First-principles data

| formula | space group | system | functional | remark | interaction energy of the pair (negative for attraction) [eV] |
|---|---|---|---|---|---|
| Sc4In2Al2ON7 | Cm | pair in the middle configuration | r2SCAN meta-GGA | doubtful | 0.307 |